Simulation summary

- gaseous P(CF3)3, name: tris(trifluoromethyl)phosphine: B2GP-PLYP-D3(BJ)//ωB97X-D3(BJ) vertical ionization potential 11.57 eV
- (001)-oriented polar orthorhombic HfO₂ (space group Pca2_1) between short-circuited oxygen-terminated IrO₂(100) electrodes, 8 cation planes thick, rutile IrO2 strained to fit the film, abrupt single-domain model, polarization counted from cubic fluorite, at the interface that the polarization points away from: r²SCAN+rVV10 (remark: not checked against measurements; the electrode is strained by up to 5.1%; the film became distorted at an interface; the film reconstructed here) interfacial separation (outermost film cations to first electrode plane) 1.72 Å, first-layer buckling of the electrode 0.42 Å, areal charge density σ of the nearer electrode half from Bader analysis -0.74 e/nm², avg. Bader charge, outermost film O -1.08 e, greatest out-of-plane protrusion of the film's O atoms past its interfacial cation layer 1.52 Å